{"compound": "MoCs2Br6", "space_group": "Fm-3m, cubic", "system": "point defect Al_Mo, 1 of 4 replaced", "method": "r2SCAN+D3(BJ)", "electronic density of states near the Fermi level (within about 0.4 eV) [states/eV per atom]": 0.353, "spin polarisation in the vicinity of the Fermi level [%]": 76.24, "net spin magnetic moment per cell [μ_B]": 5, "highest spin moment of any atom [μ_B]": 1.408}
{"compound": "Cu2Mg2Ca", "space_group": "I4/mmm, tetragonal", "system": "neutral point defect Cu_i, 25 atoms per supercell", "method": "DFT (PBEsol)", "electronic density of states near the Fermi level (within about 0.4 eV) [states/eV per atom]": 0.469}
{"compound": "Heusler AlCu2Ti", "system": "point defect Cr_Cu, 1 of 16 replaced", "method": "AM05", "electronic density of states near the Fermi level (within about 0.4 eV) [states/eV per atom]": 0.480}
{"compound": "Cu2CaSi", "space_group": "P6_3/mmc, hexagonal", "system": "point defect Zn_Cu, 1 of 16 replaced", "method": "r2SCAN+D3(BJ)", "remark": "doubtful", "electronic density of states near the Fermi level (within about 0.4 eV) [states/eV per atom]": 0.306}
{"compound": "Al3Ag5", "space_group": "P-4m2, tetragonal", "method": "DFT (PBEsol)", "electronic density of states near the Fermi level (within about 0.4 eV) [states/eV per atom]": 0.264}
{"compound": "molybdenum mononitride", "space_group": "P6_3/mmc, hexagonal", "system": "point defect Lu_Mo (site 1 of 2), x_Lu = 25%", "method": "HSE06 hybrid DFT", "remark": "doubtful: the average over energy may be far from the value at the Fermi level itself, and can even change the other way", "electronic density of states near the Fermi level (within about 0.4 eV) [states/eV per atom]": 0.287}
{"compound": "Ga3Y10Sb3", "space_group": "P-62m, hexagonal", "method": "mBEEF", "electronic density of states near the Fermi level (within about 0.4 eV) [states/eV per atom]": 0.655}
{"compound": "Zr2Hf4CO2", "space_group": "C2/m, monoclinic", "method": "LAK", "electronic density of states near the Fermi level (within about 0.4 eV) [states/eV per atom]": 0.616}
{"compound": "BiSnCa2O6", "space_group": "R3, rhombohedral", "system": "neutral point defect Bi_Ca (site 2 of 2), 30 atoms per supercell", "method": "r2SCAN+SOC", "electronic density of states near the Fermi level (within about 0.4 eV) [states/eV per atom]": 0.091}
{"compound": "Ir2HfY", "space_group": "P4/mmm, tetragonal", "system": "point defect Ti_Hf, 1 of 8 replaced", "method": "GAM", "electronic density of states near the Fermi level (within about 0.4 eV) [states/eV per atom]": 0.647}
{"compound": "AlAgMg6", "space_group": "Fmmm, orthorhombic", "method": "r2SCAN meta-GGA", "electronic density of states near the Fermi level (within about 0.4 eV) [states/eV per atom]": 0.379}
{"compound": "AuTi3C", "space_group": "Cmcm, orthorhombic", "method": "SOGGA11", "electronic density of states near the Fermi level (within about 0.4 eV) [states/eV per atom]": 0.770}
{"compound": "AuAg2In", "space_group": "P4/mmm", "system": "Pb substituting for In, 1 in 8", "method": "HSE06 hybrid DFT", "electronic density of states near the Fermi level (within about 0.4 eV) [states/eV per atom]": 0.276}
{"compound": "NiRuMo2Si2", "space_group": "R3m, rhombohedral", "system": "neutral point defect V_Si (10-fold site), 24 atoms per supercell", "method": "HSE12s", "electronic density of states near the Fermi level (within about 0.4 eV) [states/eV per atom]": 0.377, "spin polarisation in the vicinity of the Fermi level [%]": 58.65, "net spin magnetic moment per cell [μ_B]": 3.984, "highest spin moment of any atom [μ_B]": 1.144}
{"compound": "potarite (HgPd)", "space_group": "P4/mmm, tetragonal", "system": "point defect Au_Pd, x_Au = 5%", "method": "LAK", "electronic density of states near the Fermi level (within about 0.4 eV) [states/eV per atom]": 0.286}
{"compound": "SnGaMg5", "space_group": "P4/mmm, tetragonal", "method": "SG4", "remark": "doubtful", "electronic density of states near the Fermi level (within about 0.4 eV) [states/eV per atom]": 0.286}